Calculated properties

Co grown on Co(0001) by thermal ALD from cobaltocene and O3, doses: 10 Pa for 2 s then 100 Pa for 10 s, with 5 s purges
functional: a mean-field microkinetic model on optB88-vdW//rev-vdW-DF2 (worse than guessing on published processes)
remark: this model missed its lab check; the growth of metal is probably false, as such processes give oxides; the model has no sink for the precursor's carbon, so any that stays limits growth; no sign that the precursor is stable
maximum ALD window temperature in a 50–400 °C scan: 400 °C

CpIr(COD)/O2/H2 thermal ALD process for Ir on Ir(211), doses: 10 Pa for 2 s then 100 Pa for 10 s then 100 Pa for 10 s, with 5 s purges, cod: 1,5-cyclooctadiene
functional: a mean-field microkinetic model on optB88-vdW//rev-vdW-DF2 (worse than guessing on published processes)
remark: this model missed its lab check; every site acts as a step edge in the model; the precursor already loosens a ligand as it lands; the model has no sink for the precursor's carbon, so any that stays limits growth; no sign that the precursor is stable; near this end, the outcome rests on a by-product's vapour pressure, which is very unsure; near this end, etching may be this functional's error
maximum ALD window temperature in a 50–400 °C scan: 375 °C